Calculated properties

| Crystal | Symmetry | System | Method | Remark | Result |
|---|---|---|---|---|---|
| 4H-SiC | P63mc | N on C's site next to O on C's site, on the hexagonal site of C and the hexagonal site of C, net spin 1 μB at charge +2 and 0 μB at charge +1, in a metastable form at charge +1 | HISS | the pair isn't bound at some charges; this method missed its lab check | (2+/+) charge transition level above the VBM 2.20 eV; (2+/+) charge transition level below the CBM 1.48 eV |
| an extra Ni atom in amorphous SrTiO3 | - | mean over cells' lowest sites | PBEsol on r2SCAN geometries | not checked against measurements; a learned potential made the glass | (3+/2+) charge transition level above the VBM 0.63 eV; (2+/+) charge transition level above the VBM 1.45 eV; (+/0) charge transition level above the VBM 2.12 eV |
| HfZrO₄ | P2₁ | Pd interstitial defect, ordered alloy | DD-RSH-CAM | a lower state may be missing; less sure for a partly filled d or f shell; this method missed its lab check | (4+/2+) charge transition level above the VBM 1.80 eV; (4+/2+) charge transition level below the CBM 4.92 eV; (2+/+) charge transition level above the VBM 3.06 eV; (2+/+) charge transition level below the CBM 3.66 eV; (+/0) charge transition level above the VBM 3.77 eV; donor ionization energy (+/0) 2.95 eV |
| monoclinic HfO₂ | - | defect pair of Si incorporated on the Hf sublattice and W incorporated on the Hf sublattice, M_tot = 1 μ_B at q = +1, M_tot = 2 μ_B at q = 0, metastable state at q = 0 | DD-r2SCAN | - | (+/0) charge transition level above the VBM 4.31 eV; donor ionization energy (+/0) 2.27 eV |
| Dy2O3 | Ia-3 | interstitial Ni | G₀W₀@r2SCAN + r2SCAN relaxation energies | a lower state may be missing; less sure for a partly filled d or f shell; the host's gap may be too narrow; not converged with the cell's size; not checked against measurements | (+/0) charge transition level above the VBM 3.75 eV |
| zincblende GaSb | - | antisite Sb on the Ga sublattice, lowest-energy structure taken separately for each charge | DFT-r2SCAN | not checked against measurements | (2+/+) charge transition level above the VBM 0.11 eV; d(E_T − E_V)/dp, +2/+1 level 5 meV/GPa; pressure derivative of the (+2/+1) level depth below the conduction-band minimum 136 meV/GPa |
| Ga₃AlP₄ | P-43m | Fe incorporated on the Ga sublattice, ordered alloy | r2SCAN with HSE06 band edges | less sure for a partly filled d or f shell; a charge may not be stable; this method missed its lab check | (−/2−) charge transition level above the VBM 2.12 eV; (−/2−) charge transition level below the CBM 0.17 eV |
| zincblende GaP | F-43m | Os incorporated on the Ga sublattice, total spin moment of 2 μB in the -1 charge state and 3 μB in the -2 charge state | DFT-r2SCAN | the spin is unsure; this method missed its lab check | (−/2−) charge transition level above the VBM 1.69 eV; (−/2−) charge transition level below the CBM 0.16 eV |
| Si₂CN₄ | Aea2 | Ag incorporated on the C sublattice | DFT-HSE06 | less sure for a partly filled d or f shell; the host's gap may be too narrow | (2−/3−) charge transition level above the VBM 3.53 eV; (2−/3−) charge transition level below the CBM 2.25 eV |
| wurtzite BeO | P6₃mc | Nb incorporated on the Be sublattice | DD-RSH-CAM | less sure for a partly filled d or f shell; the host's gap may be too wide | acceptor ionization energy (0/−) 9.09 eV; (0/−) charge transition level below the CBM 2.57 eV; (3−/4−) charge transition level above the VBM 10.54 eV; (3−/4−) charge transition level below the CBM 1.13 eV |
| InGaZnO₄ | P2/m | defect pair of Sn incorporated on the Ga sublattice and W incorporated on the In sublattice, ordered cation arrangement, at the In site with 6 O nearest neighbours, mean distance 2.19 Å, net magnetization 1 μB in charge state +3 and 2 μB in charge state +2 | HISS | the same atoms are lower as another defect; the pair isn't bound at some charges; this method missed its lab check | (3+/2+) charge transition level above the VBM 2.73 eV; (3+/2+) charge transition level below the CBM 1.31 eV |
| bixbyite In₂O₃ | Ia-3 | N interstitial defect, total spin moment of 0 μB in the +3 charge state and 1 μB in the +2 charge state | DFT-r2SCAN | this method missed its lab check | (3+/2+) charge transition level above the VBM 0.25 eV; (3+/2+) charge transition level below the CBM 1.42 eV |
| Aurivillius-phase SrBi2Ta2O9 | Cmc21 | interstitial B | r2SCAN with HSE06 band edges | a lower state may be missing; the host's gap is unsure | (3+/+) charge transition level above the VBM 3.54 eV; (3+/+) charge transition level below the CBM 0.22 eV |
| Rh atom dissolved interstitially in amorphous TiSi₂O₆ | - | mean of per-cell minimum-energy sites | HSE06 on r2SCAN geometries | not checked against measurements; a learned potential made the glass | (3+/2+) charge transition level above the VBM 1.58 eV; (2+/+) charge transition level above the VBM 2.07 eV; (+/0) charge transition level above the VBM 3.62 eV; acceptor ionization energy (0/−) 4.26 eV |
| MgZn3Se4 | P-43m | Re on Zn's site, an ordered alloy | DFT-HSE06 | spin-orbit coupling matters here, and is left out; less sure for a partly filled d or f shell; the host's gap may be too narrow | (2+/+) charge transition level above the VBM 0.72 eV; (2+/+) charge transition level below the CBM 1.92 eV; (+/0) charge transition level above the VBM 1.38 eV; donor ionization energy (+/0) 1.26 eV |
| Y_Mo with an adjacent Te vacancy in freestanding single-layer 2H-MoTe₂ | - | - | dielectric-dependent range-separated hybrid r2SCAN | such values missed their lab check | (+/0) charge transition level above the VBM 0.16 eV; donor ionization energy (+/0) 1.74 eV; (+1/0) transition level referenced to vacuum -5.24 eV; acceptor ionization energy (0/−) 0.90 eV; (0/−) charge transition level below the CBM 1.00 eV; (0/-1) transition level referenced to vacuum -4.50 eV |